Calculations on layered perovskite potassium tetrafluoromanganate(II) with rev-vdW-DF2+U yield a total magnetic moment per atom of 0.00 μ_B/atom.
With r2SCAN, we obtain for MgCoPtO4 (space group Imma, no. 74) a total magnetic moment per atom of 0.00 μ_B/atom.
Calculations on TiYTa2O8 (space group C2, no. 5) with HSE03 yield a total magnetic moment per atom of 0.08 μ_B/atom.
Calculations on alpha-MnS (space group Fm-3m) with r2SCAN+rVV10 (remark: not the ground state) yield a total magnetic moment per atom of 2.49 μ_B/atom.
With optB88-vdW, we obtain for a 2D form of FeBr2 (iron(II) bromide) (using the CuBr2 cell parameters) a total magnetic moment per atom of 1.34 μ_B/atom.
With r2SCAN, we obtain for szomolnokite (H2FeSO5) (space group C2/c, no. 15) (+2.25% [100]/[010] shear strain) (remark: not the ground state) a total magnetic moment per atom of 0.44 μ_B/atom.
With PBE, we obtain for Co2CuAl (space group P4/mmm, no. 123) a total magnetic moment per atom of 0.31 μ_B/atom.
Calculations on CoNiZnF6 (space group P42nm, no. 102) with PBE+U yield a total magnetic moment per atom of 0.11 μ_B/atom.
With r2SCAN, we obtain for CoHfTa2O8 (space group P2, no. 3) a total magnetic moment per atom of 0.25 μ_B/atom.
With PBEsol, we obtain for CaTiCl5 (space group C2/c, no. 15) ([001] axis strained by +1.5%, remaining dimensions unchanged) a total magnetic moment per atom of 0.14 μ_B/atom.
Calculations on CoI2 (cobalt(II) iodide) (space group C2/m, no. 12) with optB88-vdW (remark: doubtful: the cell's symmetry or starting geometry may have kept it from a lower structure) yield a total magnetic moment per atom of 0.04 μ_B/atom.
With PBE, we obtain for a 2D form of GeMoTe3 (remark: not the ground state; doubtful: a missing or small moment may come from starting with too little spin, or none) a total magnetic moment per atom of 0.02 μ_B/atom.